Computed values

## GaAs(110), with one OH on each top Ga and one H on each top As, etch step *Ga + *AsH2 + HCl(g) → *Ga-Cl + AsH3(g) (HCl turning AsH2 into AsH3; once the site has reacted with 1 HCl), 1.35 nm² cell
r2SCAN+rVV10 results
remark: the saddle covers only a later part of the step; the surface is metastable, as it has a lower form
Ga-Cl distance at the transition state (a bond that the reaction forms): 2.98 Å
As-H distance at the transition state (a bond that the reaction forms): 1.56 Å
Cl-H distance at the transition state (a bond that the reaction breaks): 1.96 Å
As-Ga distance at the transition state (a bond that the reaction breaks, shorter of two): 2.47 Å
As-Ga distance at the transition state (a bond that the reaction breaks, longer of two): 3.88 Å
lower bound on the transition state's imaginary frequency: 50 cm-1